DFT results

crystal & space group & case & theory & theoretical lowest direct band-gap energy E_dir [eV] \\
\hline
CuInO2 & Pna21 & at 8 GPa & HSE06 & 1.607 \\
monoclinic Zn2Ge2AsP3 & C2 & at 3 GPa & HSE06@PBE & 1.907 \\